Calculated properties

ScZr2Ni4Si4 [Immm] by r2SCAN meta-GGA → imaginary part of the interband dielectric function at 3 eV 15, imaginary part of the interband dielectric function at 5 eV 11
SrPtSb-type PtBaAs by r2SCAN+rVV10 → imaginary part of the interband dielectric function at 0.5 eV 0.43, imaginary part of the interband dielectric function at 0.75 eV 1.7, imaginary part of the interband dielectric function at 1 eV 2.2, imaginary part of the interband dielectric function at 1.25 eV 15, imaginary part of the interband dielectric function at 1.5 eV 24, imaginary part of the interband dielectric function at 2 eV 7.1
Rh6YbAs4 [No. 187] by r2SCAN meta-GGA → imaginary part of the interband dielectric function at 0.5 eV 60, imaginary part of the interband dielectric function at 0.75 eV 31, imaginary part of the interband dielectric function at 1 eV 25, imaginary part of the interband dielectric function at 1.25 eV 23, imaginary part of the interband dielectric function at 1.5 eV 21, imaginary part of the interband dielectric function at 2 eV 20
ScHfAl2 [P4/mmm] by r2SCAN meta-GGA → imaginary part of the interband dielectric function at 0.5 eV 25, imaginary part of the interband dielectric function at 0.75 eV 22, imaginary part of the interband dielectric function at 1 eV 37, imaginary part of the interband dielectric function at 1.25 eV 27, imaginary part of the interband dielectric function at 1.5 eV 17, imaginary part of the interband dielectric function at 2 eV 19